Task: estimate the DD-r²SCAN + one-dimensional multiphonon theory with HSE06 coupling result for an interstitial iridium atom in monoclinic hafnium oxide in P2_1/c (net magnetization 1 μB (q = +4), 0 μB (q = +3)) (remark: an unsure charge correction; the host also self-traps holes; the repulsion is overstated; such values missed their lab check badly, and real capture can be far faster).
Answer: direct multiphonon capture cross-section at 300 K (hole capture at charge +3) 2.8e-22 cm²